Calculated properties

## N2(ads) on NH-precovered Ir(211) with a NH areal density of 9.1 × 10^14 cm⁻², 1.09 nm² cell
rev-vdW-DF2 results
remark: the layer rearranges into a higher form than its reference, and a lower one may exist
shortest N-Ir distance (adsorbate N, surface Ir): 1.91 Å
r(N–N) within the adsorbate: 1.12 Å